Computed values

## baddeleyite-type HfO2, substitutional Y on the Hf site neighboring an interstitial H atom (Y(Hf)–H(i)), spin state with total moment 1 μB for defect charge -1 and 0 μB for defect charge -2, metastable form of the defect at charge -2
HSE results
remark: one charge is never the lowest (negative U); the pair isn't bound at some charges; one charge would lose its carrier to a band; such barriers missed their lab check, and real ones can be far lower
classical barrier to electron trapping by the defect in charge state -1, from configuration-coordinate curves: 0.20 eV
non-radiative electron-capture barrier by Marcus theory, starting from charge state -1: 0.19 eV

## interstitial H near the interface of SiO2 on the polar faces of Al0.25Ga0.75N, 3.4 Å into the Al0.25Ga0.75N from interface 1, the metal face, (0001), of Al0.25Ga0.75N against SiO2, bonded to 1 N at charge +1, bonded to 2 Al + 1 Ga at charge -1
HSE results
remark: one site in one model; shallow levels aren't counted; its depth differs with its charge
preferred charge state in the p-type limit (Fermi level at the Al0.25Ga0.75N VBM): 1 e
q (EF at Al0.25Ga0.75N CBM): -1 e

## pristine (10-10) face of GaN, ordered monolayer of the amine C10H6F17N (R-NH2 → RNH2*, R = 1H,1H,2H,2H-perfluorodecyl), 3.04 × 10¹⁴ molecules/cm², 1 per cell
BEEF-vdW on rev-vdW-DF2 geometries results
remark: this kind of calculation missed its lab check; such changes were mostly too negative; protons moved, so the layer isn't quite the equation's product
surface-dipole contribution to the work function change on coating (vacuum-level step, no band bending): 0.26 eV

## V_O near the a-HfO2/a-Al2O3 interface, 0.1 Å into the amorphous Al2O3 from interface 1, total charge +2, reaction: H in the O vacancy + H on a nearby anion → the vacancy + H2
HSE06 + transition-state theory with a kT/h prefactor results
remark: one path at one site in one model; the vacancy has moved by the end; not checked against measurements
base-10 logarithm of the reverse rate constant (s⁻¹) including zero-point energy at 125 °C: -3.0
base-10 logarithm of the reverse rate constant (s⁻¹) including zero-point energy at 400 °C: 3.7

## Cl on O's site in amorphous In-Ga oxide (In:Ga = 1:5)
HISS results
remark: a learned potential made the glass; not checked against measurements; the sites that gave a value needn't be typical
standard deviation over sites of the Fermi level, counted upwards from the conduction band minimum, at which the ion takes two electrons and parts into a neutral O vacancy and a distant ion (charge +1): 0.36 eV

## TiSi (space group Pnma, #62), isolated [001] nanowire with a diameter of 1.06 nm, made, 30-atom Ti15Si15 repeat unit, competing spin configuration, largest moment 0.85 μB, sum of moments 2.53 μB
r²SCAN results
remark: magnetic here, unlike the bulk, perhaps spuriously
energy per 30-atom cell relative to the spin state with moments of up to 0.84 μB summing to 2.17 μB: 0.002 eV

## (CH3)3CNH2* on Mo(110) with C5H5 preadsorbed at 2.3 nm⁻², 1.75 nm² surface supercell
RPBE//rev-vdW-DF2 results
remark: the same calculation in rev-vdW-DF2 missed its lab check on clean surfaces; the clean surface's cell may differ in width
E_ads − E_ads(clean surface), positive if weaker: 0.76 eV

## a Si vacancy with added 3 H near the interface of Si4O5N2 on Si(001), 1.0 Å into the Si from interface 1
TASK results
remark: one site in one model; shallow levels aren't counted
stable charge state at the Si VBM: 1 e
stable charge q with the Fermi energy at the bottom of the Si conduction band: -1 e

## borosilicate glass with four B to 15 Si (modelled as Si30B8O72), one CO2 molecule, at one cell's bottleneck, in a ring of 8 Si, 2 B and 10 O atoms, centred 1.78 Å from the nearest atom of the undisturbed glass, closest contact C to O 2.39 Å
rev-vdW-DF2 on r2SCAN+rVV10 geometries results
remark: not checked against measurements; the glass is a bond-switching model; a lower site may be missing
activation energy for diffusion, from the most stable site to the top of the easiest path through the glass: 1.55 eV

## an intermediate of the gas-phase ligand exchange Co(acac)2 + SiH2I2 → Co(acac)I + SiH2IOC(CH3)(CHC(CH3)(O)), quartet, with both the old and the new bonds; acac: acetylacetonate
ωB97M-V//ωB97X-D3(BJ) results
remark: not checked against measurements
relative enthalpy ΔH at 298 K (isolated reactants taken as zero): -1.2 kJ/mol

## single F-for-O substitution in an amorphous oxide with cation composition In:Ga:Zn = 4:1:1, defect charge +1, fluoride anion with In–F bonds of 2.21 Å, 2.22 Å and 2.63 Å
r²SCAN results
remark: a learned potential made the glass
harmonic frequency of the defect's highest localized mode with the host clamped: 349 cm⁻¹
QTAIM charge of that F atom: -0.80 e

## cluster of 6 aluminum atoms on the otherwise adsorbate-free (110) face of rutile TiO2, no reaction with the surface
r2SCAN+rVV10 results
remark: this method missed its lab check; a much lower form counts as reacted only by a slightly stretched bond; rests on an intact structure that is metastable against reacting with the surface; depends on the slab's thickness; the flat form isn't level
E_upright/heaped − E_flat: -1.87 eV

## diamond-cubic Ge (space group Fd-3m), interstitial Cr, charge +1, 5 unpaired electrons, no free-carrier scattering, 1e20 defects/cm³, 300 K, relaxation-time approximation
PBEsol (partly with r2SCAN force constants) + T-matrix and Boltzmann transport results
remark: the same calculation in r2SCAN missed its lab check on dopants that give free carriers; leaves out scattering by the defect's spin or reorientation; the host's gap nearly or wholly closes in this functional; rough, as an atom is too loosely held to be harmonic; sensitive to a small gap between the defect's levels
phonon frequency at 50% thermal conductivity accumulation: 0.90 THz
phonon mean free path at 50% cumulative thermal conductivity: 620 nm

## low-cristobalite SiO2(101) (single-silanol coverage: 4.9 nm⁻²), band of the bend of OH bonded to Hf and Si (the lower in wavenumber of 2 such; one mode per cell) at the reacting site before the step Hf-O-H* + TiCl4 → Hf-O-TiCl3* + HCl (earlier: HfCl4 binds at O-H and loses Cl as HCl, then H2O replaces the grafted group's Cl with OH, releasing HCl (three times)), 1.6 nm² supercell
GGA-PBEsol results
remark: such values missed their lab check in r2SCAN+rVV10; less sure, as it couples to atoms that were held
wave number (harmonic): 545 cm⁻¹

## Si3H8* → SiH3SiHSiH3* + H* on Co/Si-terminated CoSi(100) with 1.9 (EtCp) per nm² already adsorbed, 1.56 nm² surface supercell
harmonic transition-state theory on r2SCAN+rVV10//rev-vdW-DF2 results
remark: the same calculation in rev-vdW-DF2 missed its lab check on clean surfaces' barriers; it may split as it lands; the barrier may be too high, as the path starts above the reactants' lowest state; the slab's lower magnetic state isn't used
log10 of the forward rate coefficient in s⁻¹ at 200 °C: 8.1
log10 of the forward rate coefficient in s⁻¹ at 300 °C: 9.1
log10 of the forward rate coefficient in s⁻¹ at 400 °C: 9.8

## one HCl molecule on free-standing monolayer h-BN with a 13-atom hole (the three rings about one B) whose 9 rim atoms each carry one H, at the transition state for passing through
HSE06-D3(BJ) on r2SCAN+rVV10 geometries results
computed band gap at Γ for a periodic sheet of 92 atoms: 5.46 eV

## restructured bare (001) surface of monoclinic ZrO2 following exchange of 5.6 oxygen atoms per nm² for 2 Cl apiece, removal of one surface atom as ZrCl4(g), surface unit cell of 1.07 nm²
rev-vdW-DF2//r2SCAN+rVV10 results
remark: not checked against measurements; a rebuilt layer, which a real surface needn't reach; an upper bound
lowest removal energy found among the sites, with any ligands supplied by the surface: 2.58 eV

## surface reaction H2O2* → OOH* + H* over Rh(111) at a Me-amd coverage of 2.5 per nm², 1.57 nm² cell, Me-amd: N,N'-dimethylacetamidinate
harmonic transition-state theory on rev-vdW-DF2 results
remark: this method missed its lab check on clean surfaces' barriers; any barrier to entering the layer is left out; may be too fast, as any rise to the separated fragments isn't counted; a reactant or product has no intact minimum
log10 of the unblocked reaction probability per gas-surface encounter at 300 °C (no blocking by the layer): 0.0

## (0001) face of beta-Si3N4 carrying 6.0 OH and 6.0 NH groups per square nanometer, etch step (*N)2(*NH)SiF + HF(g) + HF(g) → (*N)(*NH)SiF2 + *NH + HF(g) (HF breaking the Si-N back bond (to *N), with a second HF as the proton's relay), 1.50 nm² supercell
r2SCAN+rVV10 results
remark: the surface is metastable, as it has a lower form
ΔZPE‡ (relative to the adsorbed state): -0.01 eV
ZPE correction to the coadsorption energy of both molecules before reaction: 0.14 eV

## anatase polymorph of TiO2 with 1 Mg and 2 Sb incorporated substitutionally at Ti sites for every 16 formula units, most stable configuration found, fully relaxed cell, C2 symmetry
r2SCAN+rVV10 results
remark: not checked against measurements
average Sb–ligand bond length: 1.964 Å
min. Sb bond length: 1.932 Å
effective coordination number of Sb: 6
largest deviation of Sb from its ideal lattice site: 0.02 Å
average Ti–ligand bond length: 1.946 Å
min. Ti bond length: 1.852 Å

## a regular As-As bond with added 2 F near the interface of Al2O3 on As-terminated GaAs(001), 1.0 Å into the GaAs from interface 1, the upper As-terminated (001) face of GaAs against Al2O3
HSE results
remark: one site in one model; the passivant doesn't stay bonded at the defect; the defect moves or rebonds away from this site; this method missed its lab check
isotropic As-75 hyperfine coupling constant of the atom with the largest spin density, charge state -1: 468.5 MHz

## amorphous indium gallium zinc oxide with an atomic ratio of In:Ga:Zn = 1:2:1, O atom (bonded to 1 In, 1 Ga and 1 Zn; 2.67 Å from the defect) at an O vacancy (charge 0; the missing O was bonded to 1 In and 2 Ga; nearest metals Ga at 1.6 Å, In at 1.9 Å, Ga at 2.4 Å, Zn at 2.8 Å and In at 3.6 Å)
r²SCAN results
remark: such values missed their lab check; a learned potential made the glass
C_Q (e²qQ/h) of ¹⁷O: 2.86 MHz
electric-field-gradient (EFG) asymmetry η: 0.79

## [AsO2(C3H2O4)(OH)]2− in water, tetrahedral, singlet, ligand bound by 1 carboxyl O; ligand, in any protonation state: malonate
ωB97M-V/SMD//B3LYP-D4 with 12 explicit outer waters results
total IAO charge on the outer water molecules: -0.59 e

## antiparallel bilayer of CdI2-type PbBr2 midway between AbC AcB and AbC BaC stacking, stacking notation starts at the bottom, capitals mark anions
rev-vdW-DF2 results
remark: not checked against measurements; sensitive to the choice of valence shells
ΔE vs. AbC AcB stacking: 20.31 meV per unit cell
interlayer spacing d (between the facing atomic planes): 3.132 Å